Simulation summary

r2SCAN+rVV10 gives intermetallic CaMg<sub>3</sub>Cd<sub>2</sub>Bi<sub>4</sub> (C2/m, #12) a D<sub>calc</sub> of 6.75 g/cm³, an energy of cohesion of 2.42 eV atom⁻¹ and a DOS at E<sub>F</sub> of 0.09 per eV per atom.

HSE06 predicts that LiVMoO<sub>6</sub> (lithium vanadium molybdenum oxide) (Cm, #8) has a computed E<sub>g</sub> of 4.16 eV.

r2SCAN gives the (10-1) surface of YZr4O9 (P1) (remark: may be polar) a specific surface energy of 0.86 J m⁻².

r2SCAN+rVV10 gives MgV2Se3 (P63/mmc) a D<sub>calc</sub> of 5.31 g/cm³, a signed distance to the hull of all other phases (positive above) of 16 meV/atom and an energy of cohesion of 4.48 eV atom⁻¹.

r2SCAN+U gives AgCuO<sub>2</sub> (silver copper oxide) (C2, #5) a D<sub>calc</sub> of 6.75 g/cm³.

r2SCAN+rVV10 predicts that Al<sub>4</sub>Ge<sub>3</sub>SiSe<sub>4</sub> (Pm, #6) has a shear elastic modulus of 23 GPa and an elastic modulus of 57 GPa.

r2SCAN gives BaNiAlSi<sub>2</sub> (barium nickel aluminum silicide) (P-6m2, #187) a D<sub>calc</sub> of 4.63 g/cm³, a signed distance to the hull of all other phases (positive above) of 18 meV/atom, an energy of cohesion of 4.45 eV atom⁻¹ and a DOS at E<sub>F</sub> of 0.36 per eV per atom.

r2SCAN gives Heusler Co<sub>2</sub>MnSn a B<sub>0</sub> of 173 GPa.

r2SCAN gives 3R-ZrCl2 (R3m) a D<sub>calc</sub> of 3.98 g/cm³, a signed distance to the hull of all other phases (positive above) of -80 meV/atom and an energy of cohesion of 4.72 eV atom⁻¹.

r2SCAN+U predicts that swedenborgite BaCaCo<sub>4</sub>O<sub>7</sub> has a volume of 13.6 A^3/atom.

r2SCAN+U+rVV10 predicts that MnRhO2(SeO3) (P-1) has a largest atom-resolved magnetic moment of 3.28 μ_B, a magnetization of 0.00 T and an E(lowest non-FM order) − E(FM) of -26 meV per magnetic atom.

r2SCAN+U predicts that FeZrO<sub>4</sub> (iron zirconium oxide) (Pc, #7) has a largest atom-resolved magnetic moment of 3.27 μ_B, a magnetization of 0.00 T and an E(lowest non-FM order) − E(FM) of -11.7 meV per magnetic atom.